Computed values

monoclinic NbWO₃Cl₄ (Cm)
functional: r²SCAN+rVV10
density: 4.02 g/cm³
energy above competing phases: 35 meV/atom
cohesive energy: 5.15 eV/atom
states at Fermi level: 0.23 per eV per atom

tetragonal ordered Ga₀.₅Al₀.₅ (I4/mmm)
functional: DFT (PBEsol)
formation energy: 0.02 eV per atom

Cs2Na4WO6 (P-3m1)
functional: r2SCAN meta-GGA
volume: 16.1 Å³ per atom

cubic WMnSb (F4̄3m)
functional: HSE06 hybrid DFT
theoretical least direct gap: 0.90 eV